Computed values

Compound	System	Functional	Remark	Result
the aqueous cleavage of the Si-Si bond of SiH2-Si on an edge of a ten-atom cage cut from silicon and capped with H, as on a (100) face (a cluster model of silicon) by water (helped by H3PO4)	3 further explicit waters, etchant at 1 mol/L, direct path with no adduct	ωB97M-V/SMD//B3LYP-D4	this method missed its lab check	ΔG of the reactant complex vs. separated reactants (25 °C) 34.7 kJ mol⁻¹; Gibbs free energy of TS1 relative to the separated reactants (Si-O formation, Si-Si cleavage, 2 H transfers) at 25 °C 128.3 kJ mol⁻¹; ΔG of the intermediate vs. separated reactants (bond broken, new group bound to the center, 25 °C) 114.4 kJ mol⁻¹; Gibbs free energy of TS2 (2 H transfers) relative to the separated reactants at 25 °C 127.6 kJ mol⁻¹; ΔGPC relative to isolated reactants (T = 25 °C) -18.4 kJ mol⁻¹
aqueous cleavage of the Si-O bond of Si(C(CH3)3)(CH3)2-OSiH3 (a cluster model of a silylated oxide or low-k film) by water (helped by H3PO4)	3 additional explicit water molecules, 1 M etchant, direct pathway without adduct formation	r²SCAN-D4/SMD//B3LYP-D4	this method missed its lab check	ΔG of the reactant complex vs. separated reactants (25 °C) 21.6 kJ mol⁻¹; ΔGTS vs. isolated reactants (Si–O formation + Si–O scission + 2 H transfers, T = 25 °C) 124.0 kJ mol⁻¹; ΔGPC relative to isolated reactants (T = 25 °C) 26.6 kJ mol⁻¹
water-induced Si–Cl bond scission in the Si(SiH3)3–Cl cluster model of post-halogen-etch Si in aqueous media	in neat water with 2 additional explicit waters, associative route	r²SCAN-D4/SMD//B3LYP-D4	this method missed its lab check	ΔG of the reactant complex vs. separated reactants (25 °C) 25.1 kJ mol⁻¹; ΔG of the adduct intermediate with respect to the separate reactants at 25 °C 19.2 kJ mol⁻¹; Gibbs energy of the Si–Cl cleavage/H-transfer transition state TS2 at 25 °C relative to the reactants at infinite separation 27.2 kJ mol⁻¹; ΔGPC relative to isolated reactants (T = 25 °C) 10.1 kJ mol⁻¹
aqueous-phase scission of the silicon–oxygen bond in Si(OSiH3)F2-OSiH3 (a molecular model for SiO2) by H3PO4	with 4 extra explicit water molecules and 1 M etchant, via an associative route	ωB97M-V/SMD//B3LYP-D4	this method missed its lab check	ΔG of the reactant complex vs. separated reactants (25 °C) 29.1 kJ mol⁻¹; ΔG‡(TS1) vs. separated reactants (Si–O formation, 25 °C) 48.2 kJ mol⁻¹; G_rel of the 1st intermediate (adduct, T = 25 °C, referenced to separated reactants) 30.0 kJ mol⁻¹; relative Gibbs energy of the adduct INT2 (25 °C, separated reactants as zero) 48.3 kJ mol⁻¹; relative Gibbs energy of TS3 (Si-O scission, 25 °C, separated reactants = 0) 55.5 kJ mol⁻¹; ΔGPC relative to isolated reactants (T = 25 °C) 45.8 kJ mol⁻¹
Si-Ge bond oxidation of the SiGe model cluster SiH(GeH3)2-GeH3 by aqueous peroxyacetic acid/HF	3 extra waters included explicitly, relative to the preassociated etchant at 1 M, single-step oxidation path	ωB97M-V/C-PCM//B3LYP-D4	this method missed its lab check	ΔG of the reactant complex vs. separated reactants (25 °C) 33.2 kJ mol⁻¹; Gibbs energy of the transition state relative to the separated reactants (Si-O forms, Ge-O forms, Si-Ge breaks, O-O breaks and 2 H transfers, 25 °C) 129.9 kJ mol⁻¹; ΔGPC relative to isolated reactants (T = 25 °C) -387.4 kJ mol⁻¹
the aqueous cleavage of the W-O bond of WO2(OH)-OWO2OH (a cluster model of WO3) by HCl	3 further explicit waters, etchant at 1 mol/L, its parts already together, a path on which the metal first binds the new group	r²SCAN-D4/SMD//B3LYP-D4	this method missed its lab check; includes the metal's uptake of water; the metal may hold too few waters; forms with a further bridge, which can be much lower, were left out	ΔG of the reactant complex vs. separated reactants (25 °C) -33.2 kJ mol⁻¹; relative Gibbs energy ΔG of the intermediate (bond uncleaved, incoming non-water group bound to the metal, 25 °C, separated reactants as zero) -46.6 kJ mol⁻¹; Gibbs energy of the W–O cleavage transition state (TS2) at 25 °C measured from the reactants at infinite separation 0.2 kJ mol⁻¹; ΔGPC relative to isolated reactants (T = 25 °C) -15.0 kJ mol⁻¹
aqueous-phase hydrolysis of the Al-N linkage by water in the Al(OH)2(H2O)-NH2 cluster representing AlN	+3 explicit H2O, pure H2O, hydrolysis	r²SCAN-D4/SMD//B3LYP-D4	this method missed its lab check; includes the metal's uptake of water; the metal may hold too few waters	ΔG of the reactant complex vs. separated reactants (25 °C) -1.1 kJ mol⁻¹; ΔG(separated reactants → TS) at 25 °C for Al–N rupture 26.2 kJ mol⁻¹; ΔGPC relative to isolated reactants (T = 25 °C) -17.3 kJ mol⁻¹
aqueous oxidation of the Si-P bond of SiH2(OH)-PH2 (a cluster model of phosphorus-doped silicon) by H2O2 with NH3	+3 explicit H2O, [preassociated etchant] = 1 M, stepwise oxidation	PBE0-D3(BJ)/SMD//B3LYP-D4	this method missed its lab check	ΔG of the reactant complex vs. separated reactants (25 °C) 8.9 kJ mol⁻¹; ΔG‡(TS1) vs. separated reactants (Si–O formation, 25 °C) 51.8 kJ mol⁻¹; ΔG of the adduct intermediate with respect to the separate reactants at 25 °C 29.1 kJ mol⁻¹; ΔG(TS2) vs. separated reactants (P–O forming, Si–P and O–O breaking, H transfer, 25 °C) 45.5 kJ mol⁻¹; ΔGPC relative to isolated reactants (T = 25 °C) -356.0 kJ mol⁻¹
Si(OSiH3)(OH)2–OSiH3 + H3O⁺(aq) (Si–O acid hydrolysis, SiO2 cluster model)	without additional explicit water molecules, etchant 1 mol L⁻¹, associative route	LC-ωPBE-D3(BJ)/SMD//B3LYP-D4	this method missed its lab check; with so few waters the separated reactants lie too high, so the etchant seems too reactive	ΔG of the reactant complex vs. separated reactants (25 °C) -3.1 kJ mol⁻¹; ΔG‡(TS1) vs. separated reactants (Si–O formation, 25 °C) 77.5 kJ mol⁻¹; ΔG of the adduct intermediate with respect to the separate reactants at 25 °C 51.1 kJ mol⁻¹; Gibbs energy of the Si–O cleavage transition state (TS2) at 25 °C measured from the reactants at infinite separation 65.9 kJ mol⁻¹; ΔGPC relative to isolated reactants (T = 25 °C) 34.0 kJ mol⁻¹
aqueous peracetic acid with HF oxidizing the Ge-Ge bond of the germanium model cluster Ge(OH)3-GeH3	+3 explicit H2O, [preassociated etchant] = 1 M, stepwise oxidation	PBE0-D3(BJ)/SMD//B3LYP-D4	this method missed its lab check	ΔG of the reactant complex vs. separated reactants (25 °C) 11.5 kJ mol⁻¹; ΔG‡(TS1) vs. separated reactants (Ge–F formation, 25 °C) 52.6 kJ mol⁻¹; G_rel of the 1st intermediate (adduct, T = 25 °C, referenced to separated reactants) 15.9 kJ mol⁻¹; Gibbs free energy of TS2 (3 H transfers) relative to the separated reactants at 25 °C 61.1 kJ mol⁻¹; relative Gibbs energy of the adduct INT2 (25 °C, separated reactants as zero) 56.0 kJ mol⁻¹; relative Gibbs energy of the third transition state (Ge-O bond formation, 25 °C, separated reactants = 0) 87.0 kJ mol⁻¹
silicon nitride wet-etch step in which two HF molecules cleave the Si-N bond of the model cluster Si(OH)3-NHSi(OH)3 in water	3 additional explicit water molecules, 1 M preassociated etchant, associative pathway	r²SCAN-D4/SMD//B3LYP-D4	this method missed its lab check	ΔG of the reactant complex vs. separated reactants (25 °C) 5.3 kJ mol⁻¹; ΔG_TS1 vs. isolated reactants (Si–F bond making plus 2 H transfers, T = 25 °C) 22.1 kJ mol⁻¹; ΔG of the adduct intermediate with respect to the separate reactants at 25 °C -19.1 kJ mol⁻¹; Gibbs energy of the Si–N cleavage transition state (TS2) at 25 °C measured from the reactants at infinite separation -8.1 kJ mol⁻¹; ΔGPC relative to isolated reactants (T = 25 °C) -69.9 kJ mol⁻¹
aqueous cleavage of the Sn-O bond of Sn(CH3)2(OH)-OSn(OH)2CH3 (a cluster model of a tin-oxo resist) by H2O2 (keeping its O-O bond)	plus 3 explicit H2O, etchant conc. 1 M, route beginning with attachment of the incoming group to the metal	ωB97M-V/C-PCM//B3LYP-D4	this method missed its lab check; includes the metal's uptake of water; the metal may hold too few waters; forms with a further bridge, which can be much lower, were left out	ΔG of the reactant complex vs. separated reactants (25 °C) -17.3 kJ mol⁻¹; relative Gibbs energy of TS1 (Sn-O bond forming and H transfer, 25 °C, separated reactants taken as zero) 11.2 kJ mol⁻¹; relative Gibbs energy ΔG of the intermediate (bond uncleaved, incoming non-water group bound to the metal, 25 °C, separated reactants as zero) -19.9 kJ mol⁻¹; ΔGPC relative to isolated reactants (T = 25 °C) -6.2 kJ mol⁻¹
aqueous-phase oxidation of Si(GeH3)(OH)2-GeH3 (a cluster representing SiGe) at the Si-Ge bond by the HO2⁻ ion	6 extra explicit H2O, [etchant] = 1 M, multistep oxidation pathway	r²SCAN-D4/SMD//B3LYP-D4	this method missed its lab check	ΔG of the reactant complex vs. separated reactants (25 °C) -22.4 kJ mol⁻¹; ΔG‡(TS1) vs. separated reactants (Si–O formation, 25 °C) 19.4 kJ mol⁻¹; ΔG of the adduct intermediate with respect to the separate reactants at 25 °C -11.7 kJ mol⁻¹; ΔG(TS2) vs. separated reactants (Ge–O forming, Si–Ge and O–O breaking, H transfer, 25 °C) -15.3 kJ mol⁻¹; ΔGPC relative to isolated reactants (T = 25 °C) -466.6 kJ mol⁻¹
attack of two HF on the B–O bond of B(OH)F-OSi(OH)3 (borosilicate glass cluster model) in water	3 additional explicit water molecules, 1 M preassociated etchant, associative pathway	ωB97M-V/SMD//B3LYP-D4	this method missed its lab check	ΔG of the reactant complex vs. separated reactants (25 °C) 19.4 kJ mol⁻¹; relative Gibbs energy of TS1 (B-F bond forming and H transfer, 25 °C, separated reactants taken as zero) 38.8 kJ mol⁻¹; ΔG of the adduct intermediate with respect to the separate reactants at 25 °C -9.7 kJ mol⁻¹; ΔGPC relative to isolated reactants (T = 25 °C) -31.5 kJ mol⁻¹
aqueous oxidation of the Si-Si bond of SiHF2-SiH3 (a silicon cluster model) by H2O2 with F⁻	+3 explicit H2O, [preassociated etchant] = 1 M, stepwise oxidation	r²SCAN-D4/SMD//B3LYP-D4	this method missed its lab check	ΔG of the reactant complex vs. separated reactants (25 °C) 15.5 kJ mol⁻¹; G_rel of the 1st intermediate (adduct, T = 25 °C, referenced to separated reactants) 1.2 kJ mol⁻¹; Gibbs free energy of TS2 (3 H transfers) relative to the separated reactants at 25 °C 17.9 kJ mol⁻¹; relative Gibbs energy of the adduct INT2 (25 °C, separated reactants as zero) -5.0 kJ mol⁻¹; Gibbs energy of the third transition state relative to the separated reactants (Si-O forms, Si-Si breaks, O-O breaks and 3 H transfers, 25 °C) 2.3 kJ/mol; ΔGPC relative to isolated reactants (T = 25 °C) -558.3 kJ mol⁻¹
the aqueous oxidation of the Si-Sb bond of SiH2(OH)-SbH2 (a cluster model of antimony-doped silicon) by H2O2 with F⁻	3 further explicit waters, etchant at 1 mol/L, its parts already together, multistep oxidation	ωB97M-V/C-PCM//B3LYP-D4	this method missed its lab check; a structure keeps a stray imaginary mode	ΔG of the reactant complex vs. separated reactants (25 °C) 17.1 kJ mol⁻¹
the aqueous cleavage of the Si-N bond of SiF3-NHSiH3 (a cluster model of silicon nitride) by acid hydrolysis with H3O⁺	1 further explicit water, etchant at 1 mol/L, associative path	PBE0-D3(BJ)/SMD//B3LYP-D4	this method missed its lab check; with so few waters the separated reactants lie too high, so the etchant seems too reactive	ΔG of the reactant complex vs. separated reactants (25 °C) 29.5 kJ mol⁻¹; ΔG‡(TS1) vs. separated reactants (Si–O formation, 25 °C) 55.3 kJ mol⁻¹; G_rel of the 1st intermediate (adduct, T = 25 °C, referenced to separated reactants) 10.1 kJ mol⁻¹; Gibbs energy ΔG of transition state 2 (transfer of hydrogen) relative to the infinitely separated reactants at 25 °C 30.1 kJ mol⁻¹; relative Gibbs energy of the adduct INT2 (25 °C, separated reactants as zero) 15.6 kJ mol⁻¹; free energy of TS3 with respect to the isolated reactants at 25 °C for Si–N bond cleavage with 2 hydrogen transfers 46.4 kJ mol⁻¹
Si-N bond scission by aqueous HF in Si(NH2)3-NH2 (a model cluster for Si3N4)	without additional explicit water molecules, etchant 1 mol L⁻¹, associative route	r²SCAN-D4/SMD//B3LYP-D4	this method missed its lab check	ΔG of the reactant complex vs. separated reactants (25 °C) -31.5 kJ mol⁻¹; relative Gibbs energy of TS1 (Si-F bond forming and H transfer, 25 °C, separated reactants taken as zero) 8.0 kJ mol⁻¹; ΔG of the adduct intermediate with respect to the separate reactants at 25 °C -71.7 kJ mol⁻¹; Gibbs energy of the Si–N cleavage transition state (TS2) at 25 °C measured from the reactants at infinite separation -58.2 kJ mol⁻¹; ΔGPC relative to isolated reactants (T = 25 °C) -82.8 kJ mol⁻¹
ClO⁻-mediated Ge–Ge bond oxidation of the Ge model cluster Ge(GeH3)3–GeH3 in water	extra explicit H2O: 3, etchant: 1 mol/L, mechanism: one-step oxidation	ωB97M-V/SMD//B3LYP-D4	this method missed its lab check	ΔG of the reactant complex vs. separated reactants (25 °C) 25.5 kJ mol⁻¹; Gibbs energy of the transition state relative to the separated reactants (2 Ge-O bonds form, Ge-Ge breaks and O-Cl breaks, 25 °C) 111.9 kJ/mol; ΔGPC relative to isolated reactants (T = 25 °C) -288.0 kJ mol⁻¹
Si-O hydrolysis at Si(OH)2-O in ring Si(OH)2O(SiH2O)2 (model cluster of strained SiO2), H3PO4-assisted, aqueous	with 3 extra explicit water molecules and 1 M etchant, via an associative route	ωB97M-V/SMD//B3LYP-D4	this method missed its lab check	ΔG of the reactant complex vs. separated reactants (25 °C) 19.3 kJ mol⁻¹; G_rel of the 1st intermediate (adduct, T = 25 °C, referenced to separated reactants) 53.5 kJ mol⁻¹
attack by the O atom of aqueous NH2OH on MoO3 (modeled by the MoO2(OH)-OMoO2OH cluster) with rupture of the Mo–O bond	plus 3 explicit H2O, etchant conc. 1 M, route beginning with attachment of the incoming group to the metal	r²SCAN-D4/SMD//B3LYP-D4	this method missed its lab check; includes the metal's uptake of water; the metal may hold too few waters; forms with a further bridge, which can be much lower, were left out	ΔG of the reactant complex vs. separated reactants (25 °C) -42.9 kJ mol⁻¹; relative Gibbs energy of TS1 (Mo-O bond forming and H transfer, 25 °C, separated reactants taken as zero) -34.0 kJ mol⁻¹; relative Gibbs energy ΔG of the intermediate (bond uncleaved, incoming non-water group bound to the metal, 25 °C, separated reactants as zero) -48.0 kJ mol⁻¹; Gibbs energy of the Mo–O cleavage transition state (TS2) at 25 °C measured from the reactants at infinite separation -11.9 kJ mol⁻¹; ΔGPC relative to isolated reactants (T = 25 °C) -21.1 kJ mol⁻¹
Hf–O bond cleavage in Hf(OH)F2-OHf(OH)3 (a cluster model of HfO2) by OH⁻ in aqueous solution	extra explicit H2O: 3, etchant: 1 mol/L, reaction type: hydrolysis	PBE0-D3(BJ)/SMD//B3LYP-D4	this method missed its lab check; includes the metal's uptake of water; the metal may hold too few waters; forms with a further bridge, which can be much lower, were left out	ΔG of the reactant complex vs. separated reactants (25 °C) -141.6 kJ mol⁻¹; ΔG(separated reactants → TS) at 25 °C for Hf–O rupture -83.0 kJ mol⁻¹; ΔGPC relative to isolated reactants (T = 25 °C) -99.2 kJ mol⁻¹
Ge–Si bond oxidation in GeH2(SiH3)-SiH3 (SiGe cluster model) by aqueous H2O2	6 extra explicit H2O, [etchant] = 1 M, multistep oxidation pathway	ωB97M-V/C-PCM//B3LYP-D4	this method missed its lab check	ΔG of the reactant complex vs. separated reactants (25 °C) 34.3 kJ mol⁻¹; ΔG‡(TS1) vs. separated reactants (Si–O formation, 25 °C) 103.7 kJ mol⁻¹; G_rel of the first intermediate (uncleaved bond) at 25 °C, referenced to the free reactants 99.1 kJ mol⁻¹; Gibbs energy of the Ge–Si cleavage transition state (TS2) at 25 °C measured from the reactants at infinite separation 137.8 kJ mol⁻¹; free energy of INT2 (bond broken, no replacement group bound) with respect to the isolated reactants at 25 °C 110.8 kJ mol⁻¹; Gibbs energy of the third transition state relative to the separated reactants (Ge-O forms, O-O breaks and H transfer, 25 °C) 133.7 kJ/mol
neutral aqueous hydrolysis of Si(SiH3)3-H (a molecular model of silicon) at the Si–H bond	in neat water with 2 additional explicit waters, direct route without adduct formation	ωB97M-V/SMD//B3LYP-D4	this method missed its lab check	ΔG of the reactant complex vs. separated reactants (25 °C) 25.1 kJ mol⁻¹; ΔGTS relative to the free reactants at 25 °C (Si–O formed, Si–H broken, 3 H transferred) 157.8 kJ mol⁻¹; ΔGPC relative to isolated reactants (T = 25 °C) -19.2 kJ mol⁻¹